Simulation summary

r2SCAN+rVV10 run on bare zinc-blende ZnS(110), O atom (bonded to H and C; donating an H bond to O) of intact adsorbed acetylacetone (enol), coverage 0.82 per nm² finished: oxygen–hydrogen bond length = 1.02 Å, oxygen–carbon bond length = 1.32 Å, r(H···O) as hydrogen-bond donor = 1.59 Å, vertical distance above the highest heavy atom of the adsorbate-free surface = 1.3 Å
r2SCAN+rVV10 run on hydroxylated (0001) surface of α-Al2O3 with a bridging OH density of 15.3 nm⁻², surface O atom (bonded to H and 2 Al, and to Al of the adsorbate; donating 2 H bonds to O; 0.2 Å above the adsorbate-free surface's top heavy atom) beside intact adsorbed Al(NMe2)3, coverage 0.73 per nm² finished: oxygen–hydrogen bond length = 0.99 Å, smallest bond length d(O–Al) = 1.91 Å, maximum O–Al bond length = 2.26 Å, O(surface)-Al(adsorbate) bond distance = 1.89 Å, H···O length of the shortest donated hydrogen bond = 1.96 Å
r2SCAN+rVV10 run on α-cristobalite SiO2(101) with 4.9 single silanols per nm², surface O atom (bonded to H and Si, and to In of the adsorbate; 0.1 Å above the adsorbate-free surface's top heavy atom) beside the adsorbed product of the step O-InMe2* → O-In(CH2)* + CH4 (earlier: InMe3 binds at O-H and loses Me as CH4), coverage 0.61 per nm² (remark: the product may have lower forms) finished: oxygen–hydrogen bond length = 0.96 Å, oxygen–silicon bond length = 1.65 Å, O(surface)-In(adsorbate) bond distance = 2.43 Å
r2SCAN+rVV10 run on bare Co(0001), O atom (bonded to H and C) of intact adsorbed EtCOOH, coverage 1.19 per nm² finished: oxygen–hydrogen bond length = 1.00 Å, oxygen–carbon bond length = 1.31 Å, vertical distance above the highest heavy atom of the adsorbate-free surface = 3.1 Å
r2SCAN+rVV10 run on hydroxylated monoclinic ZrO2(-111), with 4.5 bridging OH per nm², surface O atom (bonded to H and Zr, and to Hf of the adsorbate; 0.5 Å above the adsorbate-free surface's top heavy atom) beside intact adsorbed HfF4, coverage 0.75 per nm² (remark: a bond of the surface opens) finished: oxygen–hydrogen bond length = 0.96 Å, oxygen–zirconium bond length = 2.18 Å, O(surface)-Hf(adsorbate) bond distance = 2.17 Å
r2SCAN+rVV10 run on pristine Pd(111), O atom (bonded to H and C; donating an H bond to O) of intact adsorbed acetylacetone (enol), coverage 0.95 per nm² finished: oxygen–hydrogen bond length = 1.00 Å, oxygen–carbon bond length = 1.34 Å, r(H···O) as hydrogen-bond donor = 1.66 Å, vertical distance above the highest heavy atom of the adsorbate-free surface = 2.6 Å
r2SCAN+rVV10 run on hydroxylated wurtzite ZnO(10-10) with 3.0 on-top OH, 3.0 μ-OH and 3.0 H2O per square nanometre, surface O atom (bonded to H and Zn, and to Ga of the adsorbate; donating an H bond to O; level with the adsorbate-free surface's top heavy atom) beside the adsorbed product of the step O-H* + GaMe3 → O-GaMe2* + CH4, coverage 0.75 per nm² (remark: the product may have lower forms) finished: oxygen–hydrogen bond length = 0.99 Å, oxygen–zinc bond length = 1.95 Å, O(surface)-Ga(adsorbate) bond distance = 1.91 Å, r(H···O) as hydrogen-bond donor = 1.78 Å
r2SCAN+rVV10 run on bare rutile SnO2(110), surface O atom (bonded to H and 2 Sn; level with the adsorbate-free surface's top heavy atom) beside reacted acetic acid (split into C2H3O2 (on Sn) and H (on O)), coverage 0.78 per nm² (remark: other products may be lower) finished: oxygen–hydrogen bond length = 0.96 Å, smallest bond length d(O–Sn) = 2.12 Å, maximum O–Sn bond length = 2.13 Å
r2SCAN+rVV10 run on (0001) face of hexagonal-phase La2O3 after hydroxylation, with OH at an areal density of 10.0 nm⁻², surface O atom (bonded to H and 2 La, and to Ta of the adsorbate; donating an H bond to O; level with the adsorbate-free surface's top heavy atom) beside the adsorbed product of the step O-H* + Ta(NtBu)(NEt2)3 → O-Ta(NtBu)(NEt2)2* + HNEt2, coverage 0.83 per nm² (remark: one of several forms of this termination; the surface is metastable, as it has a lower form; the product may have lower forms) finished: oxygen–hydrogen bond length = 0.96 Å, smallest bond length d(O–La) = 2.54 Å, maximum O–La bond length = 2.58 Å, O(surface)-Ta(adsorbate) bond distance = 2.23 Å, r(H···O) as hydrogen-bond donor = 2.29 Å
r2SCAN+rVV10 run on GaN(0001) surface with 3/4 of the topmost Ga atoms terminated by OH and the remaining 1/4 by H2O, surface O atom (bonded to H and Ga; accepting an H bond from O, donating an H bond to O; 0.1 Å below the adsorbate-free surface's top heavy atom; one of 2 alike) beside the adsorbed product of the step O-H* + ZnEt2 → O-ZnEt* + C2H6, coverage 0.95 per nm² (remark: the slab has an unscreened polarization field; the surface is metastable, as it has a lower form; the product may have lower forms) finished: oxygen–hydrogen bond length = 0.97 Å, oxygen–gallium bond length = 1.85 Å, r(H···O) as hydrogen-bond donor = 2.28 Å, H···A contact length of the accepted hydrogen bond (D = O) = 1.56 Å
r2SCAN+rVV10 run on OH-terminated bixbyite In2O3(111) with a bridging OH density of 3.4 nm⁻², surface O atom (bonded to H and 3 In; donating an H bond to F; 0.9 Å below the adsorbate-free surface's top heavy atom) beside reacted HF (split into F (on In) and H (on O)), coverage 0.56 per nm² (remark: other products may be lower) finished: oxygen–hydrogen bond length = 0.97 Å, smallest bond length d(O–In) = 2.20 Å, maximum O–In bond length = 2.34 Å, r(H···F) as hydrogen-bond donor = 1.97 Å
r2SCAN+rVV10 run on hydroxylated (-111) face of monoclinic-phase HfO2 bearing 2.3 terminal and 2.3 bridging OH groups per square nanometer, surface O atom (bonded to H and Hf, and to Si of the adsorbate; donating an H bond to F; 0.2 Å above the adsorbate-free surface's top heavy atom) beside reacted SiMe3F (split into C3H9Si (on O) and F (on Hf)), coverage 0.76 per nm² (remark: other products may be lower) finished: oxygen–hydrogen bond length = 1.01 Å, oxygen–hafnium bond length = 2.25 Å, O(surface)-Si(adsorbate) bond distance = 1.69 Å, r(H···F) as hydrogen-bond donor = 1.53 Å
r2SCAN+rVV10 run on OH-covered β-Ga2O3(010) (terminal hydroxyl density 5.8 nm⁻², bridging hydroxyl density 5.8 nm⁻²), surface O atom (bonded to H and Ga, and to Ga of the adsorbate; 0.3 Å below the adsorbate-free surface's top heavy atom) beside the adsorbed product of the step O-GaMe2* + N2O → O-GaMe(OMe)* + N2 (earlier: GaMe3 binds at O-H and loses Me as CH4), coverage 0.73 per nm² (remark: the product may have lower forms) finished: oxygen–hydrogen bond length = 0.97 Å, oxygen–gallium bond length = 1.97 Å, O(surface)-Ga(adsorbate) bond distance = 1.96 Å